First-principles data

With ωB97X-D3(BJ), we obtain for the protonolysis reaction MoCl3I(g) + HI(g) → MoCl2I2(g) + HCl(g) a Mo-I bond length in the first product (bond formed by the reaction) of 2.54 Å, a Mayer bond order between the newly bonded Mo and I atoms in the first product of 1.27, a net atomic charge of Mo in the first product by Hirshfeld partitioning of 0.47 e, an interatomic distance R(H-Cl) of the newly created bond in the second product of 1.28 Å and a MBO of the newly formed H–Cl bond in product 2 of 0.99. With ωB97X-D3(BJ), we obtain for the transition state of the gas-phase protolysis MoI4 + (CH3)2NNH2 → Mo(CH3N(CH3)NH)I3 + HI (triplet path) a r_Mo–I (breaking bond) of 4.35 Å, a Mayer bond order for the Mo-I bond being cleaved of 0.06, a r_H–N (breaking bond) of 1.11 Å, a Mayer bond order for the H-N bond being cleaved of 0.65, an incipient Mo–N bond distance of 2.08 Å and a BO_Mayer(Mo–N) of the forming bond of 1.14.